Calculated properties

We ran DFT-r2SCAN on Be2PbSiP4 [I-4] and found that its formation enthalpy is -0.25 eV/atom.
We ran DFT-r2SCAN on orthorhombic La6PtAg5 [Cmmm, No. 65] and found that its formation enthalpy is -0.42 eV/atom.
We ran DFT-r2SCAN on orthorhombic HoNiGe3 [Cmmm, No. 65] and found that its formation enthalpy is -0.60 eV/atom.
We ran DFT-r2SCAN on trigonal HgCd2Te3 [P3m1, No. 156] and found that its formation enthalpy is -0.44 eV/atom.
We ran DFT-r2SCAN on rhombohedral Y5C [R-3m, No. 166] and found that its formation enthalpy is -0.18 eV/atom.
We ran r2SCAN+rVV10 on rhombohedral Ba4SnS5 [R-3m, No. 166] and found that its formation enthalpy is -2.02 eV/atom.
We ran r2SCAN+rVV10 on tetragonal ThTiO4 [I41/amd, No. 141] and found that its formation enthalpy is -3.76 eV/atom.
We ran DFT-HSE06 on triclinic Ag16Al15SbSe8S24 [P1, No. 1] and found that its formation enthalpy is -0.81 eV/atom.
When cubic LiPd2Sn [Fm-3m, No. 225] is calculated with DFT-r2SCAN, the formation enthalpy is -0.64 eV/atom.
When Hf3Cd3O [Fd-3m] is calculated with r2SCAN+rVV10, the formation enthalpy is -0.77 eV/atom.
We ran r2SCAN+rVV10 on alpha-quartz germanium dioxide [P3121, No. 152] (ISPIN = 1) and found that its formation enthalpy is -1.80 eV/atom. In experiments on GeO2 (hexagonal, P3121), the formation enthalpy is -552.3 kJ/mol (298 K).
When monoclinic CaZn7Te8O32 [C2, No. 5] is calculated with r2SCANh, the formation enthalpy is -1.33 eV/atom.
We ran DFT-r2SCAN on tetragonal ThCu2Ge2 [I4/mmm, No. 139] and found that its formation enthalpy is -0.52 eV/atom.
We ran DFT-r2SCAN on PaZrCo [P4/mbm] and found that its formation enthalpy is -0.14 eV/atom.
When monoclinic Hf4C3 [C2/c, No. 15] is calculated with DFT-r2SCAN, the formation enthalpy is -1.00 eV/atom.
We ran r2SCAN+rVV10 on La2SI2 [R-3m] and found that its formation enthalpy is -2.02 eV/atom.
We ran r2SCAN+rVV10 on cubic In26GaP27 [F-43m, No. 216] and found that its formation enthalpy is -0.35 eV/atom.
We ran DFT-r2SCAN on tetragonal lanthanum vanadate [I41/amd, No. 141] and found that its formation enthalpy is -3.30 eV/atom.
We ran r2SCAN+rVV10 on cubic IrPS [P213, No. 198] and found that its formation enthalpy is -0.89 eV/atom.
We ran DFT-r2SCAN on orthorhombic Ba2Sb2O7 [Cmcm, No. 63] and found that its formation enthalpy is -2.15 eV/atom.
When hexagonal Ni2Ta9S6 [P-62m, No. 189] is calculated with r2SCAN+rVV10, the formation enthalpy is -0.85 eV/atom.
When monoclinic Pt2SnSb2Te [P21, No. 4] is calculated with DFT-r2SCAN, the formation enthalpy is -0.46 eV/atom.
When chalcopyrite CuGaSe2 [I-42d] is calculated with r2SCAN+rVV10, the formation enthalpy is -0.56 eV/atom. When CuGaSe2 (I-42d) is measured, the formation enthalpy is -316.6 kJ/mol, or -0.8203 eV/atom.
When cubic Ca3Al3GeTaO12 [Ia-3, No. 206] is calculated with DFT-HSE06, the formation enthalpy is -2.98 eV/atom.